Simulation summary

| compound | space group | system | theory | total magnetic moment per atom [Bohr magnetons per atom] |
|---|---|---|---|---|
| Co4Ni4N | I4/mmm | +1.2% uniaxial strain along [001] | rev-vdW-DF2 | 0.8 |